First-principles data

According to HSE06 + spin-orbit coupling, free holes in YWB₄ [Pbam] has a Seebeck coefficient at 300 K and a carrier concentration of 1e+18 cm⁻³ of 529 μV/K, a Seebeck coefficient at 300 K and a carrier concentration of 1e+19 cm⁻³ of 333 μV/K, a Seebeck coefficient at 300 K and a carrier concentration of 1e+20 cm⁻³ of 148 μV/K and a Seebeck coefficient at 300 K and a carrier concentration of 1e+21 cm⁻³ of 30 μV/K.

According to DFT (r2SCAN), YNiPb [Pnma] has a phonon cut-off frequency ν_max of 191 1/cm, a first moment of the normalized phonon density of states of 120 1/cm, a Debye temp. (from avg. phonon frequency) of 229 K, a largest gap in the phonon spectrum of 0 1/cm, a zero-point vibrational energy (ZPVE) of 22.2 meV per atom and a heat capacity per unit mass at constant volume and 298 K of 0.204 J/(g K).

According to r2SCAN+rVV10 and r2SCAN, Cd2ZnSe2S [Cmc21] has a maximum thickness-shear electromechanical coupling coefficient k² of 3.0 %, a maximum clamped-film piezoelectric constant e31,f of 0.36 C/m2 and a maximum piezoelectric energy-harvesting figure of merit (FOM) of 1.5 GPa.

According to r2SCAN and r2SCAN+rVV10, SrS₃ [Aea2] has a high-frequency dielectric constant ε∞ of 4.96, an ionic contribution to the dielectric constant of 5.73, a refractive index n of 2.23, a Δn of 0.083, a reflectivity below the band gap of 0.145 and an αe of 13.3 Å³ per formula unit.